DFT results

crystal & symmetry & theory & result \\
\hline
PaY2Tl3S6 & C2/m, monoclinic & r2SCAN+rVV10 & Pa–S nearest-neighbor distance 2.73 Å; Y–S nearest-neighbor distance 2.74 Å; Tl–S nearest-neighbor distance 3.29 Å \\
Nb3N & Pnma, orthorhombic & DFT (r2SCAN) & Nb–N nearest-neighbor distance 2.13 Å \\
HfZr3Bi2 & Cmmm & DFT (r2SCAN) & Zr–Bi nearest-neighbor distance 3.01 Å; Hf–Zr nearest-neighbor distance 3.14 Å \\
RaMg2RuH8 & P42/mmc & DFT (r2SCAN) & Ru–H nearest-neighbor distance 1.68 Å; Mg–H nearest-neighbor distance 1.96 Å; Ra–H nearest-neighbor distance 2.72 Å \\
RuAcSiH & P4/nmm, tetragonal & DFT (r2SCAN) & Ru–Si nearest-neighbor distance 2.38 Å; Ac–H nearest-neighbor distance 2.58 Å \\
FeNa3S3 & P2_1/c, monoclinic & DFT (r2SCAN) & Fe–S nearest-neighbor distance 2.24 Å; Na–S nearest-neighbor distance 2.75 Å \\
VCuRb2Br6 & P-3m1, trigonal & r2SCAN+U+rVV10 & V–Br nearest-neighbor distance 2.56 Å; Cu–Br nearest-neighbor distance 2.63 Å; Rb–Br nearest-neighbor distance 3.68 Å \\
YScIn6 & P4/mmm & DFT (r2SCAN) & shortest In–In distance 3.17 Å; Sc–In nearest-neighbor distance 3.17 Å; Y–In nearest-neighbor distance 3.22 Å \\
SnLi2Br4 & C2/m, monoclinic & r2SCAN+rVV10 & Li–Br nearest-neighbor distance 2.56 Å; Sn–Br nearest-neighbor distance 2.98 Å \\
Sc12C5N & C2/m, monoclinic & DFT (r2SCAN) & Sc–N nearest-neighbor distance 2.26 Å; Sc–C nearest-neighbor distance 2.27 Å \\
Np3Tl3GeS8 & R-3m, rhombohedral & r2SCAN+rVV10 & Ge–S nearest-neighbor distance 2.71 Å; Np–S nearest-neighbor distance 2.72 Å; Tl–S nearest-neighbor distance 3.19 Å \\
Cr2La2Si2N & C2/m, monoclinic & DFT (r2SCAN) & Cr–N nearest-neighbor distance 1.98 Å; Cr–Si nearest-neighbor distance 2.53 Å; La–N nearest-neighbor distance 2.65 Å \\
La6Ge2SbTe3 & C2/m, monoclinic & r2SCAN+rVV10 & La–Ge nearest-neighbor distance 3.05 Å; La–Sb nearest-neighbor distance 3.19 Å; La–Te nearest-neighbor distance 3.25 Å \\
Fe4ScSi2 & Pnnm, orthorhombic & DFT (r2SCAN) & Fe–Si nearest-neighbor distance 2.31 Å; Sc–Si nearest-neighbor distance 2.80 Å \\
Sr2PdAu3Sn4 & P-4m2 & DFT (r2SCAN) & Au–Sn nearest-neighbor distance 2.69 Å; Pd–Sn nearest-neighbor distance 2.71 Å; Sr–Pd nearest-neighbor distance 3.57 Å \\
ZnTl3Cl5 & I4/mcm, tetragonal & r2SCAN+rVV10 & Zn–Cl nearest-neighbor distance 2.26 Å; Tl–Cl nearest-neighbor distance 3.12 Å \\
γ-brass Zn11Fe2 & - & DFT (r2SCAN) & Fe–Zn nearest-neighbor distance 2.53 Å; shortest Zn–Zn distance 2.57 Å \\
InZn2La6 & Immm, orthorhombic & DFT (r2SCAN) & shortest Zn–Zn distance 2.58 Å; La–Zn nearest-neighbor distance 3.08 Å; La–In nearest-neighbor distance 3.36 Å \\
Tl6MnCl8 & Fm-3m & r2SCAN+U+rVV10 & Mn–Cl nearest-neighbor distance 2.58 Å; Tl–Cl nearest-neighbor distance 3.14 Å \\
Cu2Er2O5 & Pna2_1, orthorhombic & DFT (r2SCAN) & Cu–O nearest-neighbor distance 1.92 Å; Er–O nearest-neighbor distance 2.19 Å \\
C4H6N3NaO6 & P21/c & r2SCAN+rVV10 & O–H nearest-neighbor distance 0.97 Å; N–H nearest-neighbor distance 1.06 Å; C–O nearest-neighbor distance 1.22 Å; shortest N–N distance 1.31 Å; C–N nearest-neighbor distance 1.34 Å; Na–O nearest-neighbor distance 2.34 Å \\
PdTb2BaO5 & P4/mbm, tetragonal & DFT (r2SCAN) & Pd–O nearest-neighbor distance 2.00 Å; Tb–O nearest-neighbor distance 2.23 Å; Ba–O nearest-neighbor distance 2.93 Å \\
BiAu6Pd2 & C2/m, monoclinic & DFT (r2SCAN) & shortest Au–Au distance 2.80 Å; Pd–Bi nearest-neighbor distance 2.84 Å \\
Sn4Ca4Ba3 & Immm, orthorhombic & DFT (r2SCAN) & shortest Sn–Sn distance 3.04 Å; Ca–Sn nearest-neighbor distance 3.21 Å; Ba–Sn nearest-neighbor distance 3.65 Å \\